Calculated properties

We ran r2SCAN+rVV10 on the (0001) surface of 2H-NbTe2 (P63/mmc) and found that its work function is 5.18 eV.

When the Y2RhAs2 (10-12) surface (#194) is calculated with r2SCAN, the work function is 3.47 eV.

We ran r2SCAN+rVV10 on the RhIn2Sn (101) surface (#136) and found that its work function is 4.40 eV.

We ran vdW-DF3-opt2 on the Al2Ti2Se4S3 (0001) surface (#164) and found that its work function is 7.25 eV.

When the ScMo2N4 (501) surface (#58) is calculated with r2SCAN, the work function is 4.02 eV.

When the (401) surface of Th5Pt2In4 (Pbam) is calculated with r2SCAN, the work function is 3.40 eV.

When the NiSn (31-1) surface (#12) (no spin) is calculated with r2SCAN, the work function is 4.47 eV.

We ran r2SCAN on the YPt2Sn (10-16) surface (#194) and found that its work function is 3.55 eV.

When the Mg2Cu (131) surface (#70) is calculated with r2SCAN, the work function is 3.88 eV.

When the AcSi (043) surface (#63) is calculated with r2SCAN+rVV10, the work function is 2.65 eV.

When the La3CTe (110) surface (#221) is calculated with r2SCAN+rVV10, the work function is 2.80 eV.

When the (210) surface of manganese diboride (MnB2) (#62) is calculated with r2SCAN, the work function is 4.06 eV. Measurements on MnB2 (P6/mmm) find a work function of 4.14 eV (thermionic constant term, thermionic emission).